Calculated properties

[rigid-ion Morse (force field)] BaO6SrZr2 (space group P4/mmm): atomic volume = 14.6 Å3/atom
[DFT-PBEsol] As4Ba3Sn2 (space group P21/c), +3.6% uniaxial deformation along [001]: reciprocal of the direction-averaged inverse hole effective mass = 1.409 mₑ
[AM05] Bi2CaCoNi (space group I-4m2): calculated E_g = 0.00 eV
[DFT-r2SCAN] Mn3NZn (space group Pm-3m), in the unit cell of Ni3ZnN: electronic DOS in a window of about ±0.2 eV centered on the Fermi energy = 0.482 states/eV per atom, spin polarization ratio near the Fermi energy = -27.12 %, largest local spin magnetic moment μ_spin = 3.181 μB [lab value: unstrained Mn3NZn (cubic, Pm-3m): ordered moment = 1 μB (for Mn, 4.2 K, Mn II site)]
[DFT-r2SCAN] Al2As3Ga (space group Cm): total energy with respect to the Cm configuration with 39% unlike-atom pairs = 0.923 meV per atom
[PET-OMat-S (machine-learned potential)] SnTe2Zn (space group P63mc): atomic volume = 37.2 Å3/atom
[rev-vdW-DF2] 1T-HfSe2 (remark: without LO-TO splitting): highest Γ-point phonon frequency = 212 1/cm
[DFT-PBEsol] As2Ga2Hg (space group Cmmm) (remark: doubtful): electronic DOS in a window of about ±0.2 eV centered on the Fermi energy = 0.383 states/eV per atom
[DFT-PBE] Pt2SSe3 (space group P3m1), +2.4% uniaxial strain along [11-20], other dimensions held (remark: doubtful): electronic DOS in a window of about ±0.2 eV centered on the Fermi energy = 0.212 states/eV per atom
[r²SCAN+rVV10] Bi2O6PbTi (space group R32), pressure: 6 GPa: atomic volume = 15.0 Å3/atom
[PBE+U] Gd3Ge2Si3 (space group P-62c): atomic volume = 21.1 Å3/atom
[PET-OMat-S (machine-learned potential)] GeSiTaTi (space group Pmmm): lowest zone-center optical phonon frequency (negative if imaginary) = -35.36 1/cm
[PET-MAD-S 1.6 (machine-learned potential)] CTa (space group P-6m2), in the unit cell of MoC: lowest zone-center optical phonon frequency (negative if imaginary) = 504.3 1/cm
[DFT-PBE] ScMnSi (space group P-62m), spins ferromagnetic: net magnetic moment μ = 0.70 μB/atom
[DFT-PBE] P3Sn (space group R-3m), pressure: 4 GPa: volume change = -8.297 %
[DFT-PBEsol] MgZn2In2O6 (space group R3m), +1.6% biaxial strain in the (0001) plane: relative change in the (0001) interplanar spacing = -1.369 %